crystal  symmetry  case  method  result
Sc5CuZn4  P4/mmm  (101) surface, 9.6 Å film  PBEsol  density of states within about 0.2 eV of the Fermi level 1.030 states/eV per atom
Ag₂S₆TeV₃(101̄0) slab  #189  9.4 Å thick layer  LDA  density of states within about 0.2 eV of the Fermi level 0.441 states/eV per atom
Pt2Ni  I4/mmm  (001) surface, 22.0 Å film  PBEsol  density of states within about 0.2 eV of the Fermi level 1.474 states/eV per atom; spin polarisation near the Fermi level -36.99 %; largest spin moment on one atom 0.841 μB; orbital moment of the most magnetic element 0.024 μB
CoMo₃Ni₂Si₃  #44  -  r2SCAN  density of states within about 0.2 eV of the Fermi level 0.795 states/eV per atom